With r²SCAN, we obtain for Sn2MoWO8 in Pmm2 (2 + 2 superlattice) a refractive index at 193 nm of 1.885 and an extinction coefficient at 193 nm of 0.876.
Calculations on LiSePS in Pm with GGA-PBEsol yield a refractive index at 193 nm of 2.334 and an extinction coefficient at 193 nm of 2.003.
With GGA-PBEsol, we obtain for Hf4GaSn in P4/mcc ((1,1) superlattice) (remark: doubtful) a refractive index at 193 nm of 2.064.
With r²SCAN, we obtain for BaAg2 in P6/mmm (remark: doubtful: two programs disagree under PBEsol) a refractive index at 193 nm of 1.014.